1. platinum (space group I4/mmm, tetragonal), (110) facet, 16.6 Å slab: WC (remark: doubtful: it includes the strain energy of another functional's geometry) E_surf 1.72 J m-2 [experiment: Pt (Fm-3m): mean surface energy = 2.28 J/m² (polycrystal)]
2. BeGaAlSe4 (space group I-4, tetragonal): HSE06 computed width of the largest electronic gap close to E_F 2.787 eV, computed HOMO-LUMO gap 2.787 eV